{"formula": "bare ruthenium(0001)", "case": "reaction SiH2(NEt2)2 → C8H21N2Si* + H* (by C-H scission; SiH2(NEt2)2 = bis(diethylamino)silane) at a full inhibitor layer of butanethiol (bound by BuSH → C4H9S* + ½ H2; 5.7 per nm²), 1.57 nm² supercell, gas pressure 10 Pa", "xc": "transition-state theory on r²SCAN+rVV10", "remark": "not checked against measurements; a higher saddle may lie on the way; an unconfirmed saddle; the inhibitors move aside, over an unknown barrier; with estimated vibrations", "Arrhenius activation energy of the reaction from the adsorbed state at 250 °C [eV]": 2.68, "log10 of the attempt frequency for reaction from the adsorbed state in s⁻¹ at 250 °C": 11.4, "log10(k/s⁻¹) from the adsorbed state at 250 °C": -14.4, "log10 of the reverse rate constant in s⁻¹ at 250 °C": 9.2, "log10 of the reaction probability per impingement at T = 250 °C": -28.6}
{"formula": "pristine amorphous HfO2", "case": "reaction Mo(CO)6 → Mo(CO)5* + CO, 1.19 nm² supercell, gas pressure 10 Pa", "xc": "transition-state theory on rev-vdW-DF2//r²SCAN+rVV10", "remark": "this method missed its lab check on sticking probabilities; one patch of a glass that a learned potential made", "Arrhenius activation energy of the reaction from the adsorbed state at 250 °C [eV]": 0.92, "log10(k/s⁻¹) from the adsorbed state at 250 °C": 3.8, "log10 of the reverse rate constant in s⁻¹ at 250 °C": 6.8, "log10 of the reaction probability per impingement at T = 250 °C": -6.7}
{"formula": "bare Cu(111)", "case": "reaction [C6H6N]* + SiH3(NSi2H6) → NSi2H6* + [C6H6N]SiH3 at a full inhibitor layer of aniline (bound by aniline → C6H6N* + ½ H2; 5.4 per nm²), 1.48 nm² cell, gas at 10 Pa", "xc": "transition-state theory on r²SCAN+rVV10", "remark": "not checked against measurements; a surface atom is drawn up, over an unknown barrier; an inhibitor lifts off the surface, over an unknown barrier; from a constrained structure, not a true saddle; with estimated vibrations", "Arrhenius activation energy of the reaction from the adsorbed state at 250 °C [eV]": 2.76, "log10 of the attempt frequency for reaction from the adsorbed state in s⁻¹ at 250 °C": 10.0, "log10(k/s⁻¹) from the adsorbed state at 250 °C": -16.7, "log10 of the reaction probability per impingement at T = 250 °C": -30.8}
{"formula": "α-cristobalite SiO2(101) with a surface Si-H density of 4.9 nm⁻²", "case": "reaction Si-H* + HfCp(NMe2)3 → Si-NMe2* + HfH(C5H5)(NMe2)2 (HfCp(NMe2)3 = (cyclopentadienyl)tris(dimethylamido)hafnium), 1.63 nm² supercell, gas pressure 10 Pa", "xc": "transition-state theory on ωB97M-V//r²SCAN+rVV10", "remark": "r2SCAN+rVV10 missed its lab check on sticking probabilities", "Arrhenius activation energy of the reaction from the adsorbed state at 250 °C [eV]": 0.61, "log10(k/s⁻¹) from the adsorbed state at 250 °C": 4.7, "log10 of the reverse rate constant in s⁻¹ at 250 °C": 10.5, "log10 of the reaction probability per impingement at T = 250 °C": -8.1}
{"formula": "β-Si3N4(0001) terminated with 6.0 Cl/nm² and 6.0 NH/nm²", "case": "reaction Cl* + HfCp(NMe2)3 → NMe2* + Hf(C5H5)Cl(NMe2)2 (HfCp(NMe2)3 = (cyclopentadienyl)tris(dimethylamido)hafnium), 1.50 nm² supercell, gas pressure 10 Pa", "xc": "transition-state theory on r²SCAN+rVV10", "remark": "this method missed its lab check on sticking probabilities", "Arrhenius activation energy of the reaction from the adsorbed state at 250 °C [eV]": 2.75, "log10 of the attempt frequency for reaction from the adsorbed state in s⁻¹ at 250 °C": 8.5, "log10(k/s⁻¹) from the adsorbed state at 250 °C": -18.0, "log10 of the reverse rate constant in s⁻¹ at 250 °C": -23.4, "log10 of the reaction probability per impingement at T = 250 °C": -31.8}
{"formula": "pristine amorphous Al2O3", "case": "reaction [C6H6N]* + HfCl4 → Cl* + [C6H6N]HfCl3 at a full inhibitor layer of aniline (bound by aniline → C6H6N* + H*; 2.7 per nm²), 1.11 nm² supercell, gas pressure 10 Pa", "xc": "transition-state theory on optB88-vdW//r²SCAN+rVV10", "remark": "not checked against measurements; from a constrained structure, not a true saddle; one patch of a glass that a learned potential made; the products lie above the transition state; with estimated vibrations", "Arrhenius activation energy of the reaction from the adsorbed state at 250 °C [eV]": 0.72, "log10(k/s⁻¹) from the adsorbed state at 250 °C": 6.2, "log10 of the reaction probability per impingement at T = 250 °C": -2.5}
{"formula": "bare TiN(100) slab", "case": "reaction Ru(tmm)(CO)3 → Ru(tmm)(CO)2* + CO* (Ru(tmm)(CO)3 = tricarbonyl(trimethylenemethane)ruthenium) at a full inhibitor layer of butylsilane (bound by SiH3(nBu) → SiC4H11* + ½ H2; 5.6 per nm²), 1.78 nm² supercell, gas pressure 10 Pa", "xc": "transition-state theory on r²SCAN+rVV10", "remark": "not checked against measurements; from a constrained structure, not a true saddle; its electronic state is in doubt; with estimated vibrations", "Arrhenius activation energy of the reaction from the adsorbed state at 250 °C [eV]": 5.47, "log10 of the attempt frequency for reaction from the adsorbed state in s⁻¹ at 250 °C": 11.3, "log10(k/s⁻¹) from the adsorbed state at 250 °C": -41.4}
{"formula": "bare cubic TaN(100), distorted", "case": "reaction [C4H9O3P]H* + MoCl5 → [C4H9O3P]MoCl4* + HCl at a full inhibitor layer of butylphosphonic acid (bound by BuPO3H2 → PC4H10O3* + ½ H2; 5.2 per nm²), 1.54 nm² cell, gas at 10 Pa", "xc": "transition-state theory on r²SCAN+rVV10", "remark": "not checked against measurements; each molecule is taken to wait as the bound ion; its electronic state is in doubt; the adsorbed precursor is ionized, so this holds only at about one per cell; the ideal slab's distortion is peculiar to this cell; with estimated vibrations", "Arrhenius activation energy of the reaction from the adsorbed state at 400 °C [eV]": 2.67, "log10 of the attempt frequency for reaction from the adsorbed state in s⁻¹ at 400 °C": 10.4, "log10(k/s⁻¹) from the adsorbed state at 400 °C": -9.5}
{"formula": "bare tungsten(110)", "case": "reaction MoO2(acac)2 → C10H13MoO6* + H* (by C-H scission; MoO2(acac)2 = bis(acetylacetonato)dioxomolybdenum) at a full inhibitor layer of butanethiol (bound by BuSH → C4H9S* + ½ H2; 6.1 per nm²), less one molecule per cell,, 1.48 nm² supercell, gas pressure 10 Pa", "xc": "transition-state theory on r²SCAN+rVV10", "remark": "not checked against measurements; an unconfirmed saddle; the reference layer relaxed to a lower form; with estimated vibrations", "Arrhenius activation energy of the reaction from the adsorbed state at 250 °C [eV]": 1.34, "log10 of the attempt frequency for reaction from the adsorbed state in s⁻¹ at 250 °C": 8.8, "log10(k/s⁻¹) from the adsorbed state at 250 °C": -4.2, "log10 of the reverse rate constant in s⁻¹ at 250 °C": 7.7, "log10 of the reaction probability per impingement at T = 250 °C": -14.9}
{"formula": "NH2/H-terminated Si(100)-(2×1) (one of each per dimer, all NH2 on the same side of the dimer row)", "case": "reaction N-H* + MoOCl4 → N-MoOCl3* + HCl, 1.18 nm² supercell, gas pressure 10 Pa", "xc": "transition-state theory on rev-vdW-DF2//r²SCAN+rVV10", "remark": "this method missed its lab check on sticking probabilities; an electron probably moves on adsorption; the path was followed in a higher electronic state", "Arrhenius activation energy of the reaction from the adsorbed state at 250 °C [eV]": 0.52, "log10(k/s⁻¹) from the adsorbed state at 250 °C": 6.3}
{"formula": "hydroxylated monoclinic ZrO2(-111), with 4.5 bridging OH per nm², carrying the product of O-H* + Ru(EtCp)(dmpd) → O-Ru(EtCp)* + Hdmpd", "case": "reaction Ru(EtCp)* + H2 → RuH(EtCp)* + H* (with that H on an atom that held the fragment), 1.33 nm² supercell, gas pressure 10 Pa", "xc": "transition-state theory on ωB97M-V//r²SCAN+rVV10", "remark": "not checked against measurements; a barrierless path may exist; includes a rearrangement of the surface; the adsorbed and transition states count from slightly different forms of the surface; the reference surface relaxed to a lower form; the surface rearranged as it relaxed; with estimated vibrations", "Arrhenius activation energy of the reaction from the adsorbed state at 250 °C [eV]": 0.44, "log10(k/s⁻¹) from the adsorbed state at 250 °C": 7.8, "log₁₀ of the forward reaction rate per surface site (s⁻¹) at 250 °C, back reaction ignored": -1.4}
{"formula": "(110) face of molybdenum with a half monolayer of atomic oxygen adsorbed in threefold hollow positions (2×1 periodicity)", "case": "reaction Ru(tmm)(CO)3 → Ru(tmm)(CO)2* + CO* (Ru(tmm)(CO)3 = tricarbonyl(trimethylenemethane)ruthenium) at a full inhibitor layer of butanethiol (bound by BuSH → C4H9S* + ½ H2; 5.0 per nm²), 1.82 nm² supercell, gas pressure 10 Pa", "xc": "transition-state theory on r²SCAN+rVV10", "remark": "not checked against measurements; a higher saddle may lie on the way; with estimated vibrations", "Arrhenius activation energy of the reaction from the adsorbed state at 250 °C [eV]": 3.13, "log10 of the attempt frequency for reaction from the adsorbed state in s⁻¹ at 250 °C": 12.4, "log10(k/s⁻¹) from the adsorbed state at 250 °C": -17.8, "log10 of the reverse rate constant in s⁻¹ at 250 °C": -2.6, "log10 of the reaction probability per impingement at T = 250 °C": -31.1}
{"formula": "amorphous MoO3 with 4.1 OH per nm² (a model of molybdenum's native oxide), carrying the product of O-H* + Mo(NtBu)2(NMe2)2 → O-Mo(NtBu)2(NMe2)* + HNMe2", "case": "reaction Mo(NtBu)2(NMe2)* + H2 → MoH(NtBu)2* + HNMe2, 1.46 nm² cell, gas at 10 Pa", "xc": "transition-state theory on optB88-vdW//r²SCAN+rVV10", "remark": "not checked against measurements; from a constrained structure, not a true saddle; one patch of a glass that a learned potential made; with estimated vibrations", "Arrhenius activation energy of the reaction from the adsorbed state at 250 °C [eV]": 1.09, "log10(k/s⁻¹) from the adsorbed state at 250 °C": 1.5, "log10 of the reaction probability per impingement at T = 250 °C": -11.0}